DFT results

Task: estimate the PBE0-D3(BJ)/SMD//B3LYP-D4 result for the aqueous cleavage of the Si-O bond of Si(OH)3-OPO(OH)2 (a cluster model of phosphosilicate glass) by HF (3 further explicit waters, etchant at 1 mol/L, associative path) (remark: this method missed its lab check; the change with temperature is unreliable).
Answer: log10 of the Eyring rate per bond in s⁻¹ (80 °C, 1 mol/L of etchant) 6.7